formula, symmetry, system, theory, unit cell dimension a [Å], b lattice parameter [Å], cell parameter along the c axis [Å], ⟨d⟩ from the doped site to its 10 NNs [Å], volumetric strain based on volume per atom [%]
TiSi2, #15, "tantalum replacing titanium (TaTi), 1 in 10", DFT (r2SCAN), 3.526, 13.54, 3.573, 2.687, 0.384